Task: estimate the r2SCAN meta-GGA result for Hf4FeSi (space group P4/mcc).
Answer: volume per atom 19 Å^3/atom